An O atom (bonded to 3 Al at 1.79 to 1.97 Å; 2.6 Å from the defect's centre; 3.8 Å into the amorphous Al2O3 from the electrode's outer plane) at F on O's site (2.1 Å into the amorphous Al2O3 from the electrode's outer plane) in a stack of TaN(001)/a-Al2O3/TaN(001) (+4.8 O/nm²) was studied in PBEsol ΔSCF on r²SCAN geometries (remark: atoms' shifts narrowly missed their lab check; one small model of the interface; the stack has a lower, rebuilt form), where its O 1s core-level shift (CLS) referenced to the same atom in the defect-free cell equals 0.30 eV, its ΔEB^initial(O 1s) vs. the same atom without the defect equals 0.22 eV and its final-state relaxation contribution to the O 1s BE shift vs. the same atom with no defect equals 0.08 eV.